DFT results

According to PBEsol on r2SCAN+rVV10 geometries, an MFM capacitor at V = 0 (film: Pca21 ZrO$_{2}$ (111), both electrodes: Ru (0001)) (6 cation planes thick, hcp Ru strained to fit the film, abrupt single-domain model, polarization counted from cubic fluorite, with 1/2 F added for each outermost cation at its top interface, polarized toward the top interface) (remark: not checked against measurements; rough, as the potential in the film isn't linear; the film became distorted at an interface) has a change in the top electron barrier on going from the stoichiometric to the off-stoichiometric interface of 0.09 eV.